We ran PBEsol on HSE06 geometries on an Os substitutional on Zr in monoclinic zirconium dioxide (space group P2₁/c, monoclinic) (spin-1/2 center with charge -1 and roughly C1 symmetry) and found that its total spin population on the O atoms is 0.21 electrons, its total spin population on the Os atoms is 0.77 electrons and its total spin population on the Zr atoms is 0.02 electrons.